DFT results

Formula, Space group, System, Method, Remark, Result, expt.
Cu15Hg8ReSi8Te24S8, P1, -, r2SCAN+rVV10, -, bulk modulus B 58 GPa, -
BaBiO(BO3), "Pnma, no. 62", (101) surface plane, r2SCAN+rVV10, -, semilocal EA 1.92 eV; ionization potential (semilocal DFT) 6.01 eV, -
CaCu2Al, "R-3m, no. 166", -, r2SCAN, -, formation energy per atom -0.24 eV per atom, -
Ag2CdSiTeS3 (111) surface, "Cm, no. 8", -, band alignment in G0W0 (on r2SCAN's bands), a learned potential puts a cut that couldn't be used 0.06 J/m² lower, "E_vac − E_VBM at the G0W0 level 6.24 eV; G0W0 electron affinity 4.56 eV; G₀W₀ band-edge margin for HER at pH 7 -0.53 eV; E(O2/H2O) − E_VBM (G0W0, pH 7) 0.98 eV; lower of the G0W0 driving forces for HER and OER on the most stable facet at pH 7 -0.53 eV", -
SiAs4S8, "F-43m, no. 216", -, r2SCAN+rVV10, -, volume per atom 21.8 Å³/atom, -
Lu16V15O60(AsO4), "I-4m2, no. 119", -, r2SCAN, -, crystal density 6.33 g/cm3; formation energy with respect to competing phases 0 meV/atom; cohesive energy per atom 6.58 eV per atom, -
Ti2NbGa, Cmcm, (110) surface, r2SCAN, -, energy of hydrogen adsorption with the regularized-restored SCAN (r²SCAN) functional -1.15 eV; OH adsorption energy (r2SCAN) -2.175 eV; r²SCAN adsorption energy difference ΔE_H − ΔE_OH 1.02 eV, -
ordered ScSe0.75S0.25 (10-12) surface, "P-3m1, no. 164", -, r2SCAN, -, surface formation energy 0.98 J/m², -
ScTi3N4, Cmmm, -, r2SCAN, -, equilibrium crystal shape (ECS) elongation 1; degree of flatness of the equilibrium particle shape 1; surface energy weighted by Wulff facet area fractions 1.451 J/m²; ΔEf (5 nm particle) -1.867 eV per atom; sphericity (Wulff construction) 0.81, -
Cs2SiP2, "Ibam, no. 72", -, HSE06, -, formation energy per atom -0.55 eV per atom, -
Ag2BeSiS4, "I-42m, no. 121", -, r2SCAN, -, magnetic moment 0.00 μB/atom, -
Sc2Hf2N3 (101) surface, "C2/m, no. 12", -, r2SCAN, -, E_vac − EF 2.58 eV, -
Ca3Cu2Sn2P4, P-3m1, -, r2SCAN+rVV10, -, volume per atom 21.5 Å³/atom, -
zirconium oxide, "P42/nmc, no. 137", -, r2SCAN, -, G-modulus 71 GPa; Young's modulus (Y) 188 GPa, "Young's modulus 200 GPa (tetragonal, ceramic); ZrO2 (monoclinic, P21/c): shear modulus 96 GPa (polycrystal, 298 K)"
Zr8C4O3, "C2/m, no. 12", Al interstitial, r2SCAN, with one O atom pushed out of its site, single-Al insertion potential -1.10 V; change in cell volume induced by one extra aluminum atom 16.9 Å³, -
PbTcO3, Imma, "neutral O vacancy, O-rich", r2SCAN, -, formation energy 4.25 eV, -
Ce2Ni3Ru3B4 (001) surface, "P2/m, no. 10", -, the study of adsorption in the RPA (on RPBE's orbitals and structures), -, RPA energy of CO bound to a single surface atom minus that at its lowest-energy other site -0.01 eV, -
Ti2Ge, P-62m, (20-21) surface, r2SCAN, -, surface formation energy 2.08 J/m², -
Y4In2O, "P21/m, no. 11", -, r2SCAN+rVV10, -, calculated Eg 0.00 eV, -
Ba7Bi3O2 (001) surface, "I4/mmm, no. 139", -, r2SCAN, -, energy of hydrogen adsorption with the regularized-restored SCAN (r²SCAN) functional -1.13 eV, -
Cu2ZnSnTe2Se2, C2, (31-1) surface, r2SCAN+rVV10, -, surface formation energy 0.52 J/m², -
Sr2Mg16Ga, "R3m, no. 160", -, r2SCAN, -, crystal density 2.20 g/cm3; formation energy with respect to competing phases 30 meV/atom; cohesive energy per atom 1.84 eV per atom; total density of states (TDOS) at EF 0.43 per eV per atom, -
orthorhombic zinc silicon nitride (100) surface, -, -, "G0W0@r2SCAN, with the vacuum from r2SCAN", -, G0W0 electron affinity 2.36 eV; ionisation energy of the most stable surface (G₀W₀) 7.60 eV, -
Sm2PdO4, "Cmce, no. 64", -, r2SCAN, 4f levels left out, calculated Eg 0.49 eV, -